Simulation summary

crystal  space group  system  functional  remark  electron effective mass m* [m_0]
ordered Mo0.5W0.5Te2  P-6m2, no. 187  -  DFT (PBE)  -  0.82
ordered MoSe0.25Te1.75  Pm, no. 6  -  DFT-LDA  doubtful  0.53
Y4SiO8  C2/m  at 1.5 GPa  vdW-DF-C09  -  0.56
CsGeBr2I  Amm2, no. 38  -  PBE+D3  -  0.14
ordered Hf0.25Ti0.75O2  Pm, no. 6  -  GFN1-xTB (tight binding)  doubtful: it relaxed to a cell whose proportions differ from the given one's by over 8%  2.54
WS2  P63/mmc  -1.5% uniaxial strain along [1-100]  DFT-LDA  doubtful  0.47
SnZnO2  P4mm  at 0.5 GPa  PBE+D3+U  -  0.50
ordered Zn0.5Cd0.5Se0.75Te0.25  P3m1, no. 156  -  PBE+D3(BJ)  -  0.08
ordered ScTa0.5Nb0.5O4  I-4, no. 82  (001) biaxial strain, ε_∥ = -3%, ε_⊥ = 0  r2SCAN meta-GGA  -  2.99
InF3  Pnma  -  DFT (PBEsol)  -  0.36
Pb2ZnF6  I4/mmm  -  r2SCAN+rVV10  -  0.78
GeO2  C2221  -  DFT (PBE)  -  0.50
YLuO3  P3m1  -  DFT (PBE)  -  0.46
CdZnSi2O6  R3  -  PBE+D3(BJ)  -  0.31
ScPb2SbO6  P4/mmm  -  DFT (PBE)  -  0.30
ordered Mg0.5Cd0.5Te  P3m1, no. 156  at p = 8 GPa  DFT (PBEsol)  -  0.13